Calculated properties

compound, space group, theory, remark, "highest phonon wavenumber, LO-TO splitting not included [cm⁻¹]", ZPE [eV/atom], "vibrational entropy S_vib(298 K), per mol f.u. [J/(mol K)]"
W₁₇O₄₇, #10, rev-vdW-DF2, its phonons are doubtful; open d shells are described poorly without a U, 992, 0.071, 1198